Computed values

When a substitutional Ge impurity at the Ru site (Ge_Ru) in Ru2Al3 (I4/mmm) (1 in 10) is calculated with PBEsol+DMFT, the largest long-lived d-shell local moment in the paramagnetic state is 0.084 μ_B and the largest instantaneous d-electron local moment is 1.381 μ_B.